## substitutional nitrogen impurity (N_O) in low-density (5.24 g cm⁻³) amorphous InGaZnO₄, O site originally coordinated by two Zn (2.02, 2.04 Å) and two In (2.22, 2.23 Å), Fermi level at the CBM, relative to ½N₂ and ½O₂
r²SCAN results
remark: a learned potential made the glass; not checked against measurements, and a related check on crystals missed; one site in one model; includes a lasting rearrangement of the glass
formation energy at charge +1: 5.42 eV

## CH₃C(C)C(CH₃)CHO* + O* -> CH₃C(C)C(CH₃)CO* + OH* on Ru (10-15)
harmonic transition-state theory on optB88-vdW//rev-vdW-DF2 results
remark: the same calculation in rev-vdW-DF2 missed its lab check on barriers
common logarithm of the rate constant of the forward reaction in s⁻¹ per site, at 200 °C and unit coverages: -5.9
common logarithm of the rate constant of the forward reaction in s⁻¹ per site, at 300 °C and unit coverages: -2.5
common logarithm of the rate constant of the forward reaction in s⁻¹ per site, at 400 °C and unit coverages: -0.1
lg(k_rev/s⁻¹) at 300 °C, site-normalised, unit coverages: -3.1

## wurtzite GaN in P63mc, B on Ga's site next to Mg on Ga's site, charge -1, C1 symmetry, local vibrational mode: the 2nd highest of 8
r²SCAN results
remark: may lie within the host's longitudinal optical band
mode kinetic energy fraction on the defect B: 0.28
normalized kinetic energy distribution (KED) weight in the mode for a neighboring N atom 1.59 Å away from the defect's B: 0.19
normalized kinetic energy distribution (KED) weight in the mode for a neighboring N atom 1.67 Å away from the defect's B: 0.12
fractional contribution to the mode kinetic energy from a N atom in the neighbourhood of the defect: 0.07
normalized kinetic energy distribution (KED) weight in the mode for a neighboring N atom 1.71 Å away from the defect's B: 0.05
normalized kinetic energy distribution (KED) weight in the mode for a neighboring N atom 1.69 Å away from the defect's B: 0.05

## amorphous SiO₂ surface with an OH density of 4.1 nm⁻², reaction O-H* + Hf(MeCp)2Me(OMe) → O-Hf(MeCp)2(OMe)* + CH4 (Hf(MeCp)2Me(OMe) = methoxo(methyl)bis(methylcyclopentadienyl)hafnium) at a full inhibitor layer of trimethoxy(propyl)silane (bound by Si(nPr)(OMe)3 + H* → SiC5H13O2* + CH4O; 2.8 per nm²), 1.45 nm² surface unit cell
r2SCAN+rVV10 results
remark: not checked against measurements; a structure isn't fully relaxed; from a constrained structure, not a true saddle; one patch of a glass that a learned potential made; the slab has a lower form
ETS − E(separated reactants): 3.45 eV
activation barrier relative to the adsorbed state: 4.14 eV
ΔETS, inhibited minus uninhibited surface, each at its best site: 4.18 eV

## BN in F-43m, Ta replacing B, q = +2, defect density 1×10²⁰ cm⁻³, without phonon-carrier scattering
r2SCAN + T-matrix and Boltzmann transport results
remark: this method missed its lab check on dopants that give free carriers; the defect's scattering is probably a little low
average inverse phonon lifetime due to defects at 3 THz: 40 ns⁻¹
average inverse phonon lifetime due to defects at 4 THz: 1700 ns⁻¹
average inverse phonon lifetime due to defects at 6 THz: 72 ns⁻¹
average inverse phonon lifetime due to defects at 8 THz: 67 ns⁻¹
average inverse phonon lifetime due to defects at 12 THz: 120 ns⁻¹
average inverse phonon lifetime due to defects at 16 THz: 140 ns⁻¹

## PtTe in R-3m, after r2SCAN structural relaxation
r2SCAN + SOC + Boltzmann transport with a constant mean free path results
remark: the same calculation in r2SCAN missed its lab check; without dispersion, so weakly bound layers or chains may lie too far apart
normal Hall coefficient at 295 K (low field along a, negative for n-type conduction): 1.48 ×10⁻¹⁰ m³/C
low-field ordinary RH (295 K, H ∥ c): 2.15 ×10⁻¹⁰ m³/C
directional mean of the ordinary Hall coefficient for ωcτ ≪ 1 at 295 K (RH < 0 for electrons): 1.70 ×10⁻¹⁰ m³/C

## substitutional Cu at the Si site 0.4 Å below the Sc-terminated ScSi(010) surface, axes c < a < b
rev-vdW-DF2 results
h_Cu above the clean-surface top atomic plane: -0.46 Å
off-site relaxation distance of copper: 0.07 Å
Cu–Si nearest-neighbour distance: 2.39 Å
Cu–Sc nearest-neighbour distance: 2.70 Å
Bader charge on Cu: -1.32 e
maximum host-atom displacement: 0.06 Å

## gaseous ZrCl(OH), name: chloro(hydroxo)zirconium
binary-encounter-Bethe (BEB) theory on Hartree-Fock orbitals with an ωB97M-V threshold results
remark: not checked against measurements; its ionization threshold is unsure; Hartree-Fock's electronic state may differ from DFT's; a ground state's spin is unsure
total electron ionization (EI) cross-section maximum: 9.97 Å²
peak position of the electron-impact ionization cross section: 68 eV

## CO loss from cyclo[C(CCO)CCHCHCH]* on Rh(211) to give cyclo[C(C)CCHCHCH]* and CO*
rev-vdW-DF2 results
remark: not checked against measurements
reaction energy with each species adsorbed separately: -0.69 eV

## Si–Si bond-breaking reaction between water and SiH₂(OH)-Si(SiH₃)(GeH₃)₂ (a cluster representing SiGe) under aqueous conditions, +3 explicit H2O, pure H2O, direct, no adduct
r2SCAN-D4/SMD//B3LYP-D4 results
remark: this method missed its lab check
relative Gibbs energy of the pre-reactive complex (25 °C, separated reactants as zero): 12.7 kJ mol⁻¹
Gibbs energy of the first transition state relative to the separated reactants (Si-O forms, Si-Si breaks and 2 H transfers, 25 °C): 72.3 kJ/mol
Gibbs free energy of the intermediate (bond cleaved, new group on the central atom) relative to the separated reactants at 25 °C: 48.2 kJ mol⁻¹
G_rel of the 2nd TS (H transfer, 25 °C, reference: reactants at infinite separation): 42.9 kJ mol⁻¹
Gibbs energy ΔG of the post-reactive complex relative to the reactants at infinite separation (25 °C): -66.2 kJ mol⁻¹

## diamond-cubic Ge in Fd-3m, C-vacancy complex, total magnetic moment 0 μB for q = 0 and 1 μB for q = -1
DD-r2SCAN results
remark: the spin is unsure; may be a broken-symmetry spin state; such values missed their lab check
effective phonon energy at charge 0, 0/-1 configuration coordinate: 10 meV
lattice relaxation energy in charge state -1, starting from the relaxed structure of charge state 0: 0.06 eV
electron–phonon coupling strength (Huang–Rhys factor) in charge state -1, from the geometry of charge state 0: 5.3
effective phonon energy at charge -1, 0/-1 configuration coordinate: 12 meV

## silicon nitride wet-etch step in which water, aided by H₃PO₄, cleaves the Si-N bond of the model cluster Si(NHSiH₃)₃-NH₂ in aqueous solution, associative pathway, 3 additional explicit waters, etchant concentration 1 mol/L
B3LYP-D4/C-PCM results
remark: this method missed its lab check; ωB97M-V's Si-N barriers are far below those from measured etch rates
Gibbs free energy increase at 25 °C between the two points that define the ωB97M-V barrier: 59.4 kJ mol⁻¹